r²SCAN predicts that LaY₄Sc₂ [No. 1] has a magnetic moment per atom of 0.00 μ_B/atom.
r²SCAN predicts that Cu6Zn8Ga [R-3] has an imaginary part of the interband dielectric function at 3 eV of 13 and an imaginary part of the interband dielectric function at 5 eV of 5.3.
r²SCAN gives BaAgNpO5 [C2/c] a cell volume per atom of 17.8 Å^3/atom.
r²SCAN gives TaNiB [P21/m] a density of electronic states at εF of 0.30 per eV per atom.